DFT results

Calculations on GB diffusion of Mn in fcc Cu, Σ9 (221)[11̄0] symmetric tilt boundary with RPBE (remark: the same calculation in r2SCAN missed its lab check) yield a migration energy of the Mn–vacancy pair on Cu sites along [11̄0] of 0.59 eV and a migration energy of the Mn–vacancy pair on Cu sites along [114̄] of 0.69 eV.